DFT results

Crystal	Method	Remark	Static dielectric constant ε0
a-Si0.5Y0.29La0.21Ox	r²SCAN	a learned potential made the glass	12.026
amorphous silicon boron aluminum oxynitride (Si0.59B0.32Al0.09O1.638N0.105)	r²SCAN	a learned potential made the glass	4.056
amorphous B50Al25Zn25 oxide	r²SCAN	a learned potential made the glass	6.685
a-Hf0.6Ba0.21La0.19Ox	r²SCAN	a learned potential made the glass	17.760
a-Ta0.55Al0.3Hf0.15Ox	r²SCAN	a learned potential made the glass	15.887
amorphous zirconium silicon oxynitride (Zr0.76Si0.24O1.172N0.552)	r²SCAN	a learned potential made the glass	22.533
a-Hf0.57Ti0.24Al0.11Si0.08Ox	r²SCAN	a learned potential made the glass	17.811
a-TiZrOx (Ti:Zr = 51:49)	r²SCAN	a learned potential made the glass	29.187
amorphous Zr51Hf35Zn14 oxide	r²SCAN	a learned potential made the glass	20.344
a-Al0.56Ta0.25Sr0.19Ox	r²SCAN	a learned potential made the glass	10.644
a-AlYOx (Al:Y = 58:42)	r²SCAN	a learned potential made the glass	13.394
amorphous Hf90La10 oxide	r²SCAN	a learned potential made the glass	19.429
a-Se0.72Ge0.14Sb0.14	r²SCAN	a learned potential made the glass	12.217
a-Hf0.34Si0.34Ta0.32Ox	r²SCAN	a learned potential made the glass	10.337
amorphous Ge5Te66Se29	r2SCAN+rVV10	a learned potential made the glass	44.1
a-Al0.46Hf0.31Si0.18Ti0.05Ox	r²SCAN	a learned potential made the glass	10.029